First-principles data

| compound | symmetry | system | functional | result |
|---|---|---|---|---|
| GaMnZrC | P-6m2, no. 187 | - | PBEsol | DOS near EF (about ±0.4 eV) 0.607 states/eV per atom; near-EF spin polarization -22.93 %; largest local magnetic moment (spin contribution) 1.362 Bohr magnetons |
| NiSnN2 | I-42d | - | BEEF-vdW | DOS near EF (about ±0.4 eV) 0.705 states/eV per atom |
| InHfN₂ | P4/nmm, no. 129 | 4:4 superlattice | TASK | DOS near EF (about ±0.4 eV) 0.182 states/eV per atom |
| Ga₂ZnMgTi₂ | P-6m2, no. 187 | 1:1 superlattice | r²SCAN+D3(BJ)-ATM | DOS near EF (about ±0.4 eV) 0.485 states/eV per atom |
| Cu₂Ni₂NbTi | P-3m1, no. 164 | - | rev-vdW-DF2 | DOS near EF (about ±0.4 eV) 0.903 states/eV per atom |
| CdZr3 | I4/mmm | - | PBEsol | DOS near EF (about ±0.4 eV) 0.939 states/eV per atom |
| Ga₂ZnCuZr₂Hf₂ | R3m, no. 160 | 4:4 superlattice | MS-PBEl | DOS near EF (about ±0.4 eV) 0.641 states/eV per atom |
| Nb6AlSb | Pm-3 | 1 + 1 superlattice | PBEsol | DOS near EF (about ±0.4 eV) 1.102 states/eV per atom |
| In₂MnMo₃C₂ | P3m1, no. 156 | - | HLE17 | DOS near EF (about ±0.4 eV) 0.603 states/eV per atom; near-EF spin polarization -7.62 %; largest local magnetic moment (spin contribution) 3.138 Bohr magnetons |
| Ru₂MoTaSi₂ | Pmm2, no. 25 | 1:1 superlattice | mBEEF | DOS near EF (about ±0.4 eV) 0.470 states/eV per atom |
| Sn₂Zr₂S₅Se₂Te | P3m1, no. 156 | 2:2 superlattice | rev-vdW-DF2 | DOS near EF (about ±0.4 eV) 0.223 states/eV per atom |
| Zn₂Au₂YMg | P-3m1, no. 164 | - | LAK | DOS near EF (about ±0.4 eV) 0.424 states/eV per atom |
| MgIr2Sn2 | Pmmn | - | revTPSS | DOS near EF (about ±0.4 eV) 0.401 states/eV per atom |
| VB | Pnma, no. 62 | - | WC | DOS near EF (about ±0.4 eV) 0.309 states/eV per atom |
| PdNb₂ | I4/mcm, no. 140 | - | TM | DOS near EF (about ±0.4 eV) 1.033 states/eV per atom |
| Al₅Mo | P6₃22, no. 182 | - | BLYP | DOS near EF (about ±0.4 eV) 0.214 states/eV per atom |
| NbScC₂ | P6₃/mmc, no. 194 | - | optPBE-vdW | DOS near EF (about ±0.4 eV) 0.277 states/eV per atom |
| CuAlPt₂W₂ | P4mm, no. 99 | 1:1 superlattice | LDA | DOS near EF (about ±0.4 eV) 0.577 states/eV per atom |
| PbSnTe₂ | P-6m2, no. 187 | 2:2 superlattice | PBEsol | DOS near EF (about ±0.4 eV) 0.172 states/eV per atom |
| In₂Ag₂La | I4/mmm, no. 139 | - | HSE06 | DOS near EF (about ±0.4 eV) 0.483 states/eV per atom |
| TaNb2In | P2/m | 1 + 1 superlattice | r2SCAN | DOS near EF (about ±0.4 eV) 0.659 states/eV per atom |
| Fe2CoGa | F-43m | - | LDA | DOS near EF (about ±0.4 eV) 0.855 states/eV per atom; near-EF spin polarization -9.51 %; largest local magnetic moment (spin contribution) 2.490 Bohr magnetons |
| MnPtNi6 | P4/mmm | 1 + 1 superlattice | r2SCAN | DOS near EF (about ±0.4 eV) 0.932 states/eV per atom; near-EF spin polarization -61.05 %; largest local magnetic moment (spin contribution) 3.691 Bohr magnetons |
| InGd₃O | Pm-3m, no. 221 | - | HSE06 | DOS near EF (about ±0.4 eV) 0.463 states/eV per atom; near-EF spin polarization 33.98 %; largest local magnetic moment (spin contribution) 7.034 Bohr magnetons |
| NiRhMo₂ | Pmmn, no. 59 | - | WC | DOS near EF (about ±0.4 eV) 0.741 states/eV per atom |
| Nb₂Hf₂C₂SeS | P-6m2, no. 187 | 1:1 superlattice | mBEEF | DOS near EF (about ±0.4 eV) 0.339 states/eV per atom |
| Pd₈PtBa₃ | R-3m, no. 166 | - | HSE06 | DOS near EF (about ±0.4 eV) 0.484 states/eV per atom |
| Y2FeAu | P4/mmm | - | r²SCAN+SOC | DOS near EF (about ±0.4 eV) 0.935 states/eV per atom; highest atom-resolved orbital moment mL in absolute value 0.045 Bohr magnetons |
| AlAg₃ | Pmmn, no. 59 | - | HSE06 | DOS near EF (about ±0.4 eV) 0.271 states/eV per atom |
| CoRu₃Sc₂ | R-3m, no. 166 | - | LDA (VWN) | DOS near EF (about ±0.4 eV) 1.127 states/eV per atom; near-EF spin polarization -12.31 %; largest local magnetic moment (spin contribution) 0.523 Bohr magnetons |
| PtCo₄Fe | Amm2, no. 38 | - | r2SCAN | DOS near EF (about ±0.4 eV) 0.779 states/eV per atom; near-EF spin polarization -66.04 %; largest local magnetic moment (spin contribution) 2.948 Bohr magnetons |
| AuBaSi | P-6m2, no. 187 | - | HSE06 | DOS near EF (about ±0.4 eV) 0.559 states/eV per atom |